HfCp(NMe2)3 adsorbed on Ru(0001), with a quarter layer of O in hcp hollows (2×2), molecular adsorption, coverage 0.99 nm⁻²
functional: r2SCAN+rVV10
shortest interfacial N-Ru bond, adsorbate N to substrate Ru: 2.23 Å
shortest interfacial Hf-O bond, adsorbate Hf to substrate O: 2.16 Å
shortest interfacial H-Ru bond, adsorbate H to substrate Ru: 1.93 Å
largest Δr(Hf–N) upon adsorption: 0.320 Å
largest Δr(Hf–C) upon adsorption: 0.060 Å
largest Δr(C–H) upon adsorption: 0.060 Å